Computed values

Within BLYP, HfZrCN (P4/mmm) (at 4.5 GPa) is found to have a volume of 12.5 Å³ per atom.
Within PBEsol, ordered ScIn0.5Ga0.5S3 (R3) is found to have a formation energy of -1.21 eV per atom.
Cs3CdBr5 (I4/mcm) (on the lattice of Cs3ZnBr5) was studied in r2SCAN, where its mean distance to the nearest neighbour equals 3.045 Å and its mean distance from the Cd site to its 4 nearest neighbours equals 2.590 Å.
ordered BaHf0.5Zr0.5P2 (P4mm) (-1% biaxial strain in the (001) plane) was studied in PBEsol, where its lattice constant a equals 4.813 Å, its lattice constant c equals 9.389 Å, its density equals 5.103 g/cm³, its mean distance to the nearest neighbour equals 2.621 Å, its shortest distance from Zr to its first shell of neighbours equals 2.406 Å and its longest distance from Zr to its first shell of neighbours equals 2.547 Å.
Within PBE, Ag2Cu3InSn2 (Pm) (+1% uniaxial strain along [010]) is found to have a density of states within about 0.2 eV of the Fermi level of 0.316 states/eV per atom, an energy relative to the unstrained cell of 0.303 meV/atom and a uniaxial stress, positive in tension of 0.536 GPa.
Within PBEsol, LuYO2F2 (R3m) is found to have a calculated smallest direct gap of 5.077 eV.
cubic perovskite CaHfO3 (Pm-3m) was studied in PBE, where its formation energy equals -3.30 eV per atom. When CaHfO3 (Pnma) is measured, the formation enthalpy is -433 kcal/mol (298 K).
Pb (Im-3m) was studied in MEAM (force field), where its energy relative to the fcc structure equals 28.70 meV/atom.